1. amorphous HfO₂ with 6.7 OH/nm², reaction Hf(NEtMe)4 → Hf(NEtMe)3* + NEtMe* (Hf(NEtMe)4 = tetrakis(ethylmethylamido)hafnium), in-plane cell area 1.19 nm²: optB88-vdW//r2SCAN+rVV10 (remark: r2SCAN+rVV10 missed its lab check on barriers; crowded by its periodic images; includes a rearrangement of the surface; one patch of a glass that a learned potential made) activation barrier (from the adsorbed state) 1.34 eV